{"formula": "HfZrSnS6", "case": "2D slab", "xc": "BLYP", "EA [eV]": 5.62}
{"formula": "Pt2AuCu", "sg": "P63/mmc", "xc": "DFT-PBEsol", "remark": "without LO-TO splitting", "highest phonon wavenumber at q = 0 (without LO–TO splitting) [cm^-1]": 246}
{"formula": "La2YSb2", "sg": "P4/mbm", "case": "neutral La vacancy, 30-atom cell", "xc": "optB88-vdW", "density of states within about 0.4 eV of the Fermi energy [states/eV per atom]": 0.861}
{"formula": "AlInGa2PSb3", "sg": "Pm", "xc": "DFT-PBEsol", "atomic volume [Å^3/atom]": 27.9}
{"formula": "ZrAu", "sg": "P4/nmm", "case": "(101) surface, 12.2 Å film", "xc": "hybrid DFT (HSE06)", "density of states within about 0.2 eV of the Fermi energy [states/eV per atom]": 0.568}
{"formula": "Y4Ag2InGa", "sg": "R-3m", "case": "(11-20) surface, 7.7 Å film", "xc": "DFT-PBEsol", "workfunction [eV]": 3.75}
{"formula": "Ga2Al5As2Sb5", "sg": "R3m", "case": "neutral Al-on-Sb antisite (site 2 of 5), 42-atom cell", "xc": "TASK", "remark": "doubtful: the moment doesn't fit the electron count, so bands are partly filled on this k-mesh", "total magnetization of the cell [μB]": 0.890, "maximum local spin moment [μB]": 0.083}
{"formula": "Hf3Zr2SSe9", "sg": "P3m1", "case": "neutral Zr on the Hf site (site 1 of 3), supercell size: 45 atoms", "xc": "DD-r2SCANH", "calculated widest gap in the density of states around E_F [eV]": 1.122, "calculated electronic gap between occupied and empty levels [eV]": 1.122}
{"formula": "LaAu2Zn2", "sg": "I4/mmm", "case": "(100) facet, 8.2 Å slab", "xc": "BEEF-vdW", "workfunction [eV]": 3.83}
{"formula": "Ca2Rh3NiGa4", "sg": "P-4m2", "case": "neutral Ca self-interstitial, supercell size: 30 atoms", "xc": "DFT (r2SCAN)", "density of states within about 0.4 eV of the Fermi energy [states/eV per atom]": 0.406}
{"formula": "InAlPAs", "sg": "Pmm2", "case": "neutral As on the Al site (next to 4 As), 32-atom host supercell, chemical potentials taken from the elemental phases", "xc": "hybrid DFT (HSE06)", "remark": "doubtful: it includes the strain energy of another functional's geometry", "formation enthalpy [eV]": 2.75}
{"formula": "Ga4P2SbAs", "sg": "Pm", "xc": "MACE-MPA-0 (machine-learned potential)", "atomic volume [Å^3/atom]": 23.7}
{"formula": "NbPt9Zn2", "sg": "P4/mmm", "case": "Al atom occupying a Zn lattice site, 1 in every 4 substituted", "xc": "r2SCAN+SOC", "density of states within about 0.4 eV of the Fermi energy [states/eV per atom]": 0.544}
{"formula": "Ir2Co3", "sg": "I4/mmm", "case": "Pd atom occupying an Ir lattice site, 1 in every 10 substituted", "xc": "r2SCAN-L", "density of states within about 0.4 eV of the Fermi energy [states/eV per atom]": 1.177, "spin polarization near E_F [%]": -34.51, "total magnetization of the cell [μB]": 26.25, "maximum local spin moment [μB]": 1.790}
{"formula": "P-Ti3AlC", "case": "Nb atom occupying a Ti lattice site, 1 in every 24 substituted", "xc": "DFT-PBEsol", "density of states within about 0.4 eV of the Fermi energy [states/eV per atom]": 0.677}
{"formula": "SrPd4Si", "sg": "Pmma", "case": "neutral Sr vacancy, 24-atom cell", "xc": "GAM", "density of states within about 0.4 eV of the Fermi energy [states/eV per atom]": 0.383}